Compound  Space group  System  Functional  Average volume per atom [Å^3/atom]
rhombohedral Cr3Te4  #148  -  r²SCAN  23.1
tetragonal TaPt2Ni  #119  -  GGA-PBEsol  14.3
hexagonal Hf4C2AsSe  #187  -1.5% biaxial strain in the (0001) plane  r²SCAN  15.4
tetragonal Fe5Pt3  #119  at 3 GPa  GGA-PBEsol  12.8
orthorhombic Mn3Co4Al  #65  +1.5% biaxial strain in the (001) plane  MACE-MPA-0 (machine-learned potential)  12.0
Zr8Co3Cu  C222  -0.5% biaxial strain in the (010) plane  r²SCAN  18.3
tetragonal PdPtCu4Zn6  #139  -  HSE  13.5
tetragonal Ga2BiSb  #115  P-4m2 order with 67% unlike pairs  GGA-PBEsol  30.1